Calculated properties

Mo at the Σ3 (112)[1-10] symmetric tilt grain boundary in fcc Rh, 1.41 solute atoms per nm² by r²SCAN (remark: this method missed its lab check; the solute's site lies off the boundary plane) → solute segregation energy from its most stable site in bulk Rh to the most favourable segregation site (negative for exothermic segregation) 0.06 eV
H diffusion along the coincidence interface of Rh(111) with bcc Ta(110), heterointerface cell of 6:5 surface cells at 19.5°, Ta lattice strained to fit by -0.4% and -2.4% by PBEsol (remark: the same calculation in r2SCAN missed its lab check; an idealized interface; metastable, as the host can rebuild around the defect; the defect probably lies lower away from the interface) → ΔE for moving the solute from its most stable bulk Rh site to the segregation site (negative = downhill) -0.12 eV
Ir hopping along the Rh/TiN coincidence interface (Rh(111) ∥ TiN(111), Ti-terminated), 16:13 coincidence cell, rotation angle 13.9°, TiN strained by -0.4% and -0.4% by r²SCAN (remark: this method missed its lab check; an idealized interface; metastable, as the host can rebuild around the defect) → ΔE for moving the solute from its most stable bulk Rh site to the segregation site (negative = downhill) -0.07 eV
B diffusion along the coincidence interface of Rh(111) with β-Si3N4(0001), 25:3 coincidence cell, rotation angle 30°, Si3N4 strained by 2% and 2% by RPBE (remark: the same calculation in r2SCAN missed its lab check; an idealized interface) → ΔE for moving the solute from its most stable bulk Rh site to the segregation site (negative = downhill) -0.80 eV
interfacial diffusion of Y at the Rh(111)/α-Al2O3(0001) coincidence interface with Al termination, 3:1 coincidence cell, rotation angle 30°, Al2O3 strained by -2.2% and -2.2% by r²SCAN (remark: this method missed its lab check; an idealized interface; the cell's two interfaces act on each other across the thin layer) → ΔE for moving the solute from its most stable bulk Rh site to the segregation site (negative = downhill) -2.09 eV
Mg diffusion along the Rh(111)/Si-terminated 3C-SiC(111) coincidence interface, 4:3 coincidence cell, rotation angle 30°, SiC strained by 0.7% and 0.7% by r²SCAN (remark: this method missed its lab check; an idealized interface) → ΔE for moving the solute from its most stable bulk Rh site to the segregation site (negative = downhill) -0.33 eV
Si diffusion along the coincidence-site-lattice interface between Rh(111) and O-terminated α-quartz SiO2(0001), 13:4 coincidence cell, rotation angle 13.9°, SiO2 strained by -1.5% and -1.5% by RPBE (remark: the same calculation in r2SCAN missed its lab check; an idealized interface; metastable, as the host can rebuild around the defect) → ΔE for moving the solute from its most stable bulk Rh site to the segregation site (negative = downhill) -3.13 eV